Si(100)-(2×1), with one F on each dimer atom, one impact of a neutral 5 eV H atom, incident along the normal, aimed at a point 0.1 Å from the highest Si atom, on a line that passes 0.59 Å from F 1.5 Å above the top and 0.10 Å from Si at the top, slab at 0 K
functional: r2SCAN molecular dynamics
remark: not checked against measurements; one trajectory, not a mean
exit angle of the scattered H from the surface normal: 55 °
deflection angle of the reflected H from its incoming direction: 125 °